First-principles data

compound; symmetry; system; functional; remark; zero-phonon line for hole capture in charge state 0 [eV]; d_FC (hole capture, initial charge state 0) [eV]; mean phonon energy of the q → q + 1 hole-capture transition with q = 0 [meV]; classical nonradiative hole-trapping barrier (defect charge 0 before capture) [eV]; emission peak energy for radiative hole capture in charge state 0 [eV]; emission linewidth at room temperature for hole capture by the 0 charge state [eV]
triclinic Ag2Mo2O7; P-1; Cd_Ag defect, 2i position, fractional coordinates 0.23, 0.73, 0.54; r²SCAN with HSE06 band edges; further charges may be stable; 2.42; 0.54; 71; 1.63; 1.88; 0.49